Formula & Functional & Remark & H(products) − H(reactants) at 298 K [kJ/mol] \\
\hline
gas-phase abstraction pathway from Hf(CH$_3$O)$_4$ + O to Hf(CH$_3$O)$_3$(HCHO) + OH & PW6B95-D3(BJ)//ωB97X-D3(BJ) & the same calculation in ωB97M-V missed its lab check on transition metals' reaction enthalpies & -38.5 \\
homogeneous gas-phase silylation step WOF$_4$ + SiHCl$_3$ → WO(SiCl$_3$)F$_3$ + HF & r²SCAN-D4//ωB97X-D3(BJ) & not checked against measurements & 143.4 \\